DFT results

- Ti₆RuTeSe [No. 174]: r2SCAN-L volume 17.0 Å³/atom
- CoNi₄Ag₃ [No. 99], +1.5% (100) biaxial strain: EAM (force field) total energy per atom referenced to zero strain 2.011 meV/atom, average in-plane normal stress (+ tensile, − compressive) 1.504 GPa
- CoNi₃ [No. 187]: N12 (remark: doubtful: the average over energy may be far from the value at the Fermi level itself, and can even change the other way) DOS near EF (about ±0.2 eV) 1.472 states/eV per atom
- Ca3MgZn2N2Sb2 [Pm]: HSE06 hybrid DFT (remark: doubtful: it includes the strain energy of another functional's geometry) formation energy -0.67 eV atom⁻¹
- Mg₂LaTaO₆ [No. 12]: HSE06+BSE (remark: doubtful) binding energy Eb of the lowest-energy direct exciton 0.660 eV, spectral position of the lowest-energy bright exciton 4.106 eV, refractive index n at 589 nm with electron-hole interaction 2.054
- KAgPtF₆ [No. 149]: DFT (PBEsol) median energy of optical transitions 6.945 eV
- InMnVF₆ [No. 149]: rMS-RPBEl computed energy gap 0.84 eV
- CrRuFe₂ [No. 123], [110] axis strained uniaxially by +2.4%: DFT (PBEsol) (remark: doubtful) volume 11.5 Å³/atom
- BaGa2Se4 [Cccm], +2.25% biaxial strain in the (010) plane: DFT (PBEsol) conduction-band effective mass 0.38 mₑ
- LaSb₂O₄Cl [No. 123]: r2SCAN meta-GGA formation energy -2.18 eV atom⁻¹
- K₂MnGeF₆ [No. 148], +2% (0001) biaxial strain, out-of-plane dimension fixed: evGW0@r2SCAN computed energy gap 5.64 eV
- LaLuV₂O₈ [No. 119], -0.8% (100) biaxial strain: r2SCAN meta-GGA (remark: doubtful) hole effective mass (harmonic mean over directions) 1.573 mₑ
- RbK₂Cu₃P₂ [No. 166], [112̄0] axis strained uniaxially by +0.75%: r2SCAN+rVV10 computed minimum vertical band gap 1.390 eV
- Ta5WCo4 [P4/mmm]: r2SCAN+rVV10 (remark: doubtful: a missing or small moment may come from starting with too little spin, or none) formation energy 0.02 eV atom⁻¹
- Cd₄MgHgSe₄Te₂ [No. 25], at a pressure of 6 GPa: DFT-LDA computed minimum vertical band gap 0.449 eV
- C₆H₄ClNO₂ [No. 2], at a pressure of 3 GPa: DFT-LDA conduction-band effective mass 1.21 mₑ
- GaBi [No. 87], at a pressure of 4 GPa: r2SCAN meta-GGA volume strain εV -6.904 %
- YRuIr [No. 74]: PBEsol+DMFT max. long-lived d moment (PM state) 0.186 Bohr magnetons, max. d-shell μ_inst 1.564 Bohr magnetons, m*/m_band 1.136
- ScNb₂O₆ [No. 2]: PBEsol+DMFT max. long-lived d moment (PM state) 0.292 Bohr magnetons, max. d-shell μ_inst 1.438 Bohr magnetons, m*/m_band 1.278
- Na₂LiSbS₄ [No. 82]: r2SCAN meta-GGA (remark: doubtful: it relaxed to a cell whose proportions differ from the given one's by over 8%) volume 24.3 Å³/atom
- InGaCuO₄ [No. 160]: r2SCAN meta-GGA volume 11.5 Å³/atom
- Mo₃RhPt₂ [No. 156]: HSE06 hybrid DFT DOS near EF (about ±0.2 eV) 0.683 states/eV per atom
- ordered Mg₀.₂₅Hg₀.₅Zn₀.₂₅S [No. 160]: r2SCAN meta-GGA hole effective mass (harmonic mean over directions) 0.312 mₑ
- Hf₃Mn₂Ag [No. 123]: SG4 volume 16.6 Å³/atom